First-principles data

DFT-PBEsol gives interstitially dissolved B at the [001] symmetric tilt Σ5 (210) boundary in CsCl-type RuAl (1 solute atom per 1.19 nm²) (remark: not checked against measurements) a segregation energy from an interstitial site in bulk RuAl (negative if bound) (most stable site) of -1.34 eV.